Formula & System & Method & Remark & Minimum O–Ir bond length [angstrom] & Longest O–Ir bond length [angstrom] & Surface–adsorbate O–W bond length [angstrom] \\
\hline
(2×2) phase of fcc-site O on Ir(111) at 1/4 ML coverage & surface O atom (bonded to 3 Ir, and to W of the adsorbate; 0.1 Å above the adsorbate-free surface's top heavy atom) beside reacted W(CO)6 (split into C4O4W (on Ir and O) and 2 × CO (on Ir)), areal coverage of 0.98 per square nanometer & r²SCAN+rVV10 & other products may be lower & 2.08 & 2.23 & 2.26 \\